Simulation summary

- monoclinic hafnium oxide (#14), Ni on the Hf site (NiHf), charge -2, 2 unpaired electrons: PBEsol on-site force constant of Ni along the softest direction 7.3 eV/Å², middle eigenvalue of the on-site force-constant matrix of Ni 7.9 eV/Å², Ni self-force constant along the stiffest principal axis 12.8 eV/Å²
- layered hexagonal polymorph of Al₀.₆₇Sc₀.₃₃N (kept unbuckled) containing 4.17% hafnium in its cation sublattice and 4.17% carbon in its anion sublattice, stress-free, one quasi-random Al30Sc16Hf2C2N46 cell: r2SCAN+rVV10 N effective coordination number 4.5, mean bond length of nitrogen atoms 2.025 angstrom, C effective coordination number 4.8, mean bond length of carbon atoms 2.046 angstrom
- Nb2N (P-31m), interstitial Mn: optB86b-vdW on r2SCAN geometries (remark: not checked against measurements; it pushes an atom of N off its site) Mn defect formation energy (reference: elemental bulk Mn) 4.34 eV
- zinc-blende GaP (F-43m), Si on Ga's site next to Te on P's site, charge 0, atom: Te with 3 Ga at 2.61 Å, part of the defect: HSE06 ΔSCF on r2SCAN geometries (remark: such values missed their lab check, which had only other elements; one k-point can split like atoms by about 0.3 eV) Te 3d core-level binding energy shift relative to substitutional Te on the P site in charge state +1 -0.79 eV
- Ir substituted for one Si atom 5.1 Å below the Si-terminated C49-TiSi₂(021) surface, axes a < c < b: rev-vdW-DF2 (remark: the real surface would probably be partly covered by its own adatoms) perpendicular height of iridium measured from the outermost atoms of the clean surface -5.25 angstrom, off-site displacement of Ir 0.36 angstrom, shortest Ir–Si distance 2.49 angstrom, shortest Ir–Ti distance 2.58 angstrom, atoms-in-molecules (AIM) charge of iridium -1.42 e, maximum host-atom displacement 0.22 angstrom
- rhombohedral barium titanate, Ru on the Ti site (RuTi): DD-RSH-CAM PL FWHM (300 K, electron capture, initial charge +1) 0.70 eV
- molybdenum phosphide (#187), freestanding 1.13-nm-thick (112̄0)-oriented thin film, 7 atomic layers, with 5.6 Cl atoms/nm² adsorbed in an ordered layer on the top face, 300 K, current along [1-100]: PBEsol + non-self-consistent spin-orbit coupling on rescaled r2SCAN geometries (remark: not checked against measurements; functionals differ widely on its moments; the adsorbed atoms are so close that they probably repel and overlap; run without spin, though it may be magnetic) ballistic conductance per unit width at E − EF = -0.2 eV 3.56 G₀/nm, ballistic conductance per unit width at E − EF = -0.1 eV 3.77 G₀/nm, ballistic conductance per unit width at E − EF = +0.1 eV 3.92 G₀/nm, ballistic conductance per unit width at E − EF = +0.2 eV 4.55 G₀/nm
- amorphous oxide with a metal composition of In:Ga:Zn = 2:3:1, O atom (bonded to 3 Ga; 2.81 Å from the defect) at an O vacancy holding two H (charge +2; as one H on metal and a hydroxyl; the missing O was bonded to 1 In and 2 Ga; nearest metals Ga at 1.9 Å, In at 1.9 Å, Ga at 3.1 Å, Ga at 3.2 Å and Ga at 3.6 Å): r2SCAN (remark: such values missed their lab check; a learned potential made the glass; includes a lasting rearrangement of the glass) C_Q (e²qQ/h) of ¹⁷O -2.07 MHz, quadrupole asymmetry parameter η 0.81
- a-TiSi₂O₆, reaction Si-O + NH3 → Si-NH2 + H-O of one molecule with one Si-O bond, lowest found in a search over such bonds: r2SCAN on r2SCAN+rVV10 geometries (remark: barely checked against measurements; a learned potential made the glass; probably about 0.2 eV too low, to judge by coupled cluster on molecules; the search is unsure in glasses with a metal) ETS (vs. free gas + empty glass) 0.06 eV
- cyclo[CCCHCHCH] adsorbed on Si-terminated PtSi(011) (axes b < a < c) precovered with 12.7 Pt per nm², 1.58 nm² cell: rev-vdW-DF2 (remark: the surface itself rearranges; the layer rearranges into a lower form than its reference; the layer is metastable) adsorbate net charge from Bader charge analysis -0.34 e, work-function difference between the surface with and without the adsorbate -0.34 eV, highest harmonic vibrational frequency of the adsorbate 3124 cm⁻¹
- amorphous Si3N4 with 4.3 F and 4.3 NH per nm², Cl atom (bonded to B; one of 3 alike) of intact adsorbed BCl3, coverage 0.86 per nm²: r2SCAN ΔSCF on r2SCAN+rVV10 geometries (remark: its lab check passed, but had no case like this; one small patch, and a learned potential made the glass; the surface is metastable, as it has a lower form) BE(Cl 2p3/2) relative to E_vac of the surface prior to adsorption (single-line experimental calibration) 203.62 eV
- TiSi (Pnma), Ag migration by the vacancy mechanism, on Ti's site, paired with a vacancy of Ti, axes b < c < a: r2SCAN (remark: not checked against measurements; activation energies built on it missed their lab check) migration barrier Em (∥ [010]) 3.27 eV, upper bound on the migration barrier for three-dimensional diffusion 3.72 eV, energy of the highest solute–vacancy exchange transition state above the lowest-energy solute–vacancy pair 1.95 eV
- InP(110) surface carrying 10.9 adsorbed hydrogen atoms per nm², with no adsorbates beforehand, 1.47 nm² cell: r2SCAN+rVV10 (remark: a rebuilt layer, which a real surface needn't reach; from a provisional projection) avg. ICOHP (P–In back bonds, intact), before modification, surface P binding 1 added H -4.71 eV, average P-In back-bond ICOHP after surface modification (unbroken bonds, surface P with 1 added H) -4.34 eV
- a single Ni adatom at a B step (with a triangular microfacet) of Pd(111): RPBE (remark: the slab's magnetism may be an artefact) E(step foot) − E(terrace) -0.624 eV
- amorphous oxide with a metal composition of In:Ga:Zn = 2:1:1, O atom (neighbours Ga at 1.86 Å (which has 4 O), Ga at 1.90 Å (3 O), Zn at 1.99 Å (4 O); 3.15 Å from the defect) at an O vacancy with one H 2.6 Å away (charge -1; as H on metal; the missing O was bonded to 1 In, 1 Ga and 2 Zn; the metals nearest to the vacant site are Ga at 1.6 Å, In at 1.7 Å, Zn at 2.2 Å, Zn at 2.3 Å and Zn at 3.6 Å): LAK on r2SCAN geometries (remark: such values missed their lab check; a learned potential made the glass; metals trap two of the electrons, and in HSE06 such forms are almost never as stable as charge +1) C_Q (e²qQ/h) of ¹⁷O 4.61 MHz, quadrupole asymmetry parameter η 0.32
- regular As-As bond with added 2 F near the interface of Al₂O₃ on As-terminated In₀.₅Ga₀.₅As(001), 1.2 Å into the In0.5Ga0.5As from interface 2, the lower As-terminated (001) face of In0.5Ga0.5As against Al2O3: HISS (remark: one site in one model; a lower state of another sort isn't counted; the passivant doesn't stay bonded at the defect; includes a wider rearrangement of the stack; not checked against measurements) binding energy of 2 F atoms with respect to free atoms, positive for bound, Fermi level at the middle of the In₀.₅Ga₀.₅As band gap 9.40 eV, E_bind (positive = bound) referenced to 2 F atoms in vacuum, EF = EC of In₀.₅Ga₀.₅As 10.06 eV